ordered BaMg0.5Zn1.5 (Cmcm, no. 63); DFT (r2SCAN); bandwidth of hyperbolic dispersion 0.00 eV; avg. Im ε_inter for λ from 800 to 2500 nm 28
Sr2AuP2 (C2/m, no. 12); r2SCAN+rVV10 (remark: metallic, and in good metals electrons carry most of the heat); Pugh's ductility index (B/G) 1.76; longitudinal sound velocity 4.32 km/s; shear wave velocity 2.46 km/s; Debye-averaged speed of sound 2.73 km/s; Debye temperature θD 281 K; glass limit of κ_lat 0.61 W/(m K)